DFT results

- wurtzite AlN (space group P63mc), Zr on Al's site next to interstitial H, charge 0, Cs symmetry: RPBE at r2SCAN's lattice average distance between the defect H atom and 2 neighboring Al atoms 1.818 Å